Formula & Space group & Method & Result \\
\hline
tetragonal BaCa3Se4 & P4/mmm & PBEsol & static dielectric constant ε_0 15.9 \\
BaMgIn2Ge & Imm2 & optB86b-vdW & average volume per atom 27.3 Å³/atom \\